Simulation summary

With transition-state theory on r2SCAN+rVV10, we obtain for the reaction Ge2H6(g) → Ge2H5* + H* (dissociative adsorption) at two bonded surface atoms (bare Si and bare Si) on H/Si(110) surface, H-covered everywhere but the reaction site (1.25 nm² cell) (remark: this method missed its lab check on barriers) a log10 of the rate of crossing the barrier in s⁻¹ (from the gas at 1 Torr, per free site, 400 °C) of 2.9, a log10 of the rate of crossing the barrier in s⁻¹ (from the gas at 1 Torr, per free site, 600 °C) of 2.7, a log10 of the rate of crossing the barrier in s⁻¹ (from the gas at 1 Torr, per free site, 800 °C) of 2.6, a log10 of the rate of crossing the barrier in s⁻¹ (from the gas at 1 Torr, per free site, 1000 °C) of 2.6, a log10 of the rate constant of crossing the barrier in s⁻¹ (from the adsorbed state, 400 °C) of 10.5 and a log10 of the rate constant of crossing the barrier in s⁻¹ (from the adsorbed state, 600 °C) of 11.0.

Calculations on the etch step (*O)2SiF2 + CH2F2(g) → (*O)SiF3 + *OCH2F (CH2F2 breaking the Si-O back bond; once the site has reacted with 1 HF) on α-cristobalite SiO₂ cut along the (101) plane and hydroxylated to 4.9 Q³ Si–OH groups per nm² (1.63 nm² cell) with transition-state theory on HSE06-D3(BJ)//r2SCAN+rVV10 with a CCSD(T) cluster correction (remark: r2SCAN+rVV10 missed its lab check on barriers) yield a log10 of the rate of crossing the barrier in s⁻¹ (from the gas at 1 Torr, per free site, 25 °C) of -37.9, a log10 of the rate of crossing the barrier in s⁻¹ (from the gas at 1 Torr, per free site, 250 °C) of -21.1, a log10 of the rate of crossing the barrier in s⁻¹ (from the gas at 1 Torr, per free site, 600 °C) of -11.9, a log10 of the rate constant of crossing the barrier in s⁻¹ (from the adsorbed state, 25 °C) of -31.9, a log10 of the rate constant of crossing the barrier in s⁻¹ (from the adsorbed state, 250 °C) of -13.3 and a log10 of the rate constant of crossing the barrier in s⁻¹ (from the adsorbed state, 600 °C) of -3.4.